First-principles data

## GaAlN2 in P3m1, (11-20) surface, 4.8 Å film
PET-OMAD-S+D3(BJ) (machine-learned potential) results
surface energy: 2.6 J/m2

## PtNi3 in C2/c, monoclinic
LDA results
density of states within about 0.2 eV of the Fermi level: 1.706 states/eV per atom
spin polarisation near the Fermi level: -71.84 %
largest spin moment on one atom: 0.671 μB

## Mg5S4Te in R-3m, rhombohedral
RPBE results
calculated band gap: 0.2 eV

## B1 KH
PBEsol results
highest zone-centre vibration of the computed cell: 651.4 cm⁻¹